Calculated properties

Crystal, Space group, Method, Remark, Net magnetic moment [μB per atom]
AgGaTeS, No. 24, DFT-r2SCAN, -, 0.00
LaSiBO₅ stillwellite, No. 152, DFT-r2SCAN, -, 0.00
Co₃Pd₈, No. 12, DFT-r2SCAN, -, 0.82
BaMg3Ag2, Cmcm, DFT-r2SCAN, -, 0.00
Y₂CoSi₂, No. 12, DFT-r2SCAN, the magnetic order is undecided, 0.07
LiHfS₂, No. 160, DFT-r2SCAN, -, 0.00
chalcopyrite TlCuS₂, -, r²SCAN+rVV10, -, 0.00
TbTeBr, Pmmn, DFT-r2SCAN, 4f moments left out, 0.00
α-BeSO₄, -, r²SCAN+rVV10, -, 0.00
HgGa₂Se₂, No. 166, rev-vdW-DF2, -, 0.00
Bi₂In₄O₉, No. 55, DFT-r2SCAN, -, 0.00
MgZn4Te5, I-4, HSEsol, -, 0.00
Co₃InSn₂, No. 191, DFT-PBEsol, the magnetic order is undecided, 0.14
HoZrCo4, F-43m, DFT-r2SCAN, 4f moments left out, 0.59
BeZnGe2As4, I-4, r²SCANh, -, 0.00
In₂MoO₆, No. 150, r²SCANh, -, 0.00